Simulation summary

When the Σ5 (110)/(7-10)[001] asymmetric tilt grain boundary in fcc Rh is calculated with PBEsol (remark: the same calculation in r2SCAN missed its lab check), the grain-boundary energy, γGB is 1.781 J/m².
When the Σ41 (540)[001] symmetric tilt grain boundary in fcc Cu is calculated with r2SCAN (remark: this method missed its lab check; a lower structure may exist; may depend on the cell's size), the grain-boundary energy γGB is 0.585 J/m² and the area-normalized excess volume is 0.14 Å.
We ran r2SCAN on the asymmetric 48.2° grain boundary (5 -7 1)/(-1 -1 1) (Σ15) in fluorite AuAl2 (remark: not checked against measurements) and found that its grain-boundary energy γGB is 0.95 J/m².
When the (102) twin boundary in monoclinic ZrO2 is calculated with PBEsol (remark: not checked against measurements), the grain-boundary energy, γGB is 0.986 J/m².
When the Σ57 (445)[1-10] symmetric tilt grain boundary in CsCl-type RhAl is calculated with r2SCAN (remark: not checked against measurements; a lower structure may exist), the grain-boundary energy γGB is 1.703 J/m² and the area-normalized excess volume is 0.39 Å.
We ran RPBE on the asymmetric 48.9° grain boundary (1 -4 0)/(-10 -2 7) (Σ51) in fcc Ir (remark: not checked against measurements) and found that its grain-boundary energy γGB is 1.74 J/m².
When the Σ3 (112)[1-10] symmetric tilt grain boundary in diamond-cubic Ge is calculated with HSE06 (remark: not checked against measurements), the grain-boundary energy, γGB is 0.330 J/m².
When the (11-22) twin boundary in WC-type WC is calculated with PBEsol (remark: not checked against measurements), the grain-boundary energy, γGB is 3.556 J/m².
When the Σ5 (210)[001] symmetric tilt grain boundary in β-Sn is calculated with RPBE (remark: the same calculation in r2SCAN missed its lab check; sensitive to the k-points), the grain-boundary energy, γGB is 0.106 J/m².
When the Σ7 (321)[-111] symmetric tilt grain boundary in rock-salt TaC is calculated with r2SCAN (remark: not checked against measurements), the grain-boundary energy γGB is 2.461 J/m² and the area-normalized excess volume is 0.64 Å.
We ran r2SCAN on the Σ17 (530)[001] symmetric tilt grain boundary in bcc W (remark: this method missed its lab check) and found that its grain-boundary energy γGB is 2.791 J/m² and its area-normalized excess volume is 0.29 Å.
When the Σ37 (610)[001] symmetric tilt grain boundary in fcc Al is calculated with RPBE (remark: the same calculation in r2SCAN missed its lab check), the grain-boundary energy, γGB is 0.498 J/m².
When the 56° (5 1̄ 2)/(2 1̄ 1̄) asymmetric grain boundary in FeB-type TiSi is calculated with r2SCAN (remark: not checked against measurements; a lower structure may exist), the grain-boundary energy γGB is 1.59 J/m².
When the asymmetric 35.4° grain boundary (1 -4 1)/(-11 -4 5) (Σ27) in bcc Ta is calculated with r2SCAN (remark: not checked against measurements), the grain-boundary energy γGB is 1.36 J/m².
We ran r2SCAN on the (11-22)[1-100] symmetric tilt grain boundary in AlB2-type TiB2 (remark: not checked against measurements) and found that its grain-boundary energy, γGB is 2.345 J/m² and its BFV (boundary free volume per unit area) is 0.24 Å.
When the (314̄2) twin interface in Hf (hcp) is calculated with RPBE (remark: the same calculation in r2SCAN missed its lab check; may depend on the cell's size; the boundary is a wide layer), the grain-boundary energy, γGB is 0.861 J/m².
We ran r2SCAN on the (437̄2) twin boundary of HCP Ru (remark: this method missed its lab check) and found that its grain-boundary energy γGB is 2.112 J/m² and its area-normalized excess volume is 0.31 Å.
We ran PBEsol on the 52° (8̄ 3̄ 1)/(4 1 1) asymmetric grain boundary in θ-CuAl₂ (remark: not checked against measurements) and found that its grain-boundary energy γGB is 0.59 J/m².
We ran PBEsol on the asymmetric 34.3° tilt grain boundary about [110], (-6 6 5)/(1 -1 -3) in CsCl-type RuAl (remark: not checked against measurements) and found that its grain-boundary energy γGB is 1.8 J/m².
When the Σ29 (520)[001] symmetric tilt grain boundary in fluorite NiSi2 is calculated with PBEsol (remark: not checked against measurements; a lower structure may exist; may depend on the cell's size), the grain-boundary energy, γGB is 1.043 J/m².
When the Σ13 (431)[-111] symmetric tilt grain boundary in fluorite CoSi2 is calculated with r2SCAN (remark: not checked against measurements), the grain-boundary energy γGB is 1.261 J/m² and the area-normalized excess volume is 0.18 Å.
We ran r2SCAN on the (311) twin boundary in rutile SnO2 (remark: not checked against measurements) and found that its grain-boundary energy, γGB is 1.035 J/m² and its BFV (boundary free volume per unit area) is 0.14 Å.
When the Σ55 (756)[11-2] symmetric tilt grain boundary in bcc Mo is calculated with r2SCAN (remark: this method missed its lab check), the grain-boundary energy γGB is 2.116 J/m² and the area-normalized excess volume is 0.23 Å.
When the Σ3 (110) twist grain boundary in diamond-cubic C is calculated with r2SCAN (remark: not checked against measurements), the grain-boundary energy, γGB is 4.327 J/m² and the BFV (boundary free volume per unit area) is 0.10 Å.
We ran RPBE on the (314̄2) twin interface in Re (hcp) (remark: the same calculation in r2SCAN missed its lab check; may depend on the cell's size) and found that its grain-boundary energy, γGB is 1.690 J/m².
When the (302)[010] symmetric tilt grain boundary in rutile TiO2 is calculated with HSE06 (remark: not checked against measurements; may depend on the cell's size; a lower structure may exist; the boundary is a wide layer), the grain-boundary energy, γGB is 1.118 J/m².
When the symmetric tilt boundary Σ99 (557)[11̄0] in Au (fcc) is calculated with PBEsol (remark: the same calculation in r2SCAN missed its lab check; a lower structure may exist; may depend on the cell's size), the grain-boundary energy, γGB is 0.378 J/m².
When the (30-32)[1-210] symmetric tilt grain boundary in hcp Zr is calculated with PBEsol (remark: the same calculation in r2SCAN missed its lab check; a lower structure may exist; may depend on the cell's size), the grain-boundary energy, γGB is 0.466 J/m².
When the (325̄3) twin boundary in WC-type TaN is calculated with RPBE (remark: not checked against measurements; a lower structure may exist), the grain-boundary energy, γGB is 2.850 J/m².
When the Σ31 (651)[-111] symmetric tilt grain boundary in rock-salt TiN is calculated with RPBE (remark: not checked against measurements), the grain-boundary energy, γGB is 1.904 J/m².
We ran PBEsol on the Σ31 (651)[-111] symmetric tilt grain boundary in CsCl-type IrAl (remark: not checked against measurements) and found that its grain-boundary energy, γGB is 1.255 J/m².
We ran r2SCAN on the Σ11 (113)[1-10] symmetric tilt grain boundary in diamond-cubic Si (remark: not checked against measurements) and found that its grain-boundary energy, γGB is 0.454 J/m² and its BFV (boundary free volume per unit area) is 0.49 Å.